Q: What does r2SCAN on HSE06 geometries give for a substitutional Hf impurity at the Al site in wurtzite aluminum nitride (charge -1, spin 1, about Cs symmetry, nucleus: Al with 4 N at 1.87 to 1.91 Å, 3.35 Å from the atom with the most spin) (remark: the ground state is unsure)?
A: The quadrupole coupling constant CQ(²⁷Al) is -2.93 MHz and the Voronoi spin population of the atom is 0.011 electrons.

Q: What does PBEsol on HSE06 geometries give for a Si–C defect pair (Si_Al–C_O) in corundum (alumina) (charge +2, spin 1/2, about C1 symmetry, nucleus: Al with 5 O at 1.84 to 1.98 Å and 1 C at 2.09 Å, 2.09 Å from the atom with the most spin)?
A: The quadrupole coupling constant CQ(²⁷Al) is -3.64 MHz and the Voronoi spin population of the atom is 0.028 electrons.